Computed values

compound, space group, system, theory, nearest-neighbor distance of Re at the dislocation core [Å], net charge of Re at the dislocation core from Löwdin population analysis [e], lowest-energy site to core center distance [Å], Voronoi excess volume of its most favourable core site before segregation [%]
gold, Fm-3m, "rhenium replacing gold at the 60-degree (1/2)⟨110⟩ dislocation, b = 1/2⟨110⟩, line direction ⟨110⟩, slip plane (111), defect spacing of 8.7 Å along the line", GGA-PBEsol, 2.73, -0.25, 5.8, -1.2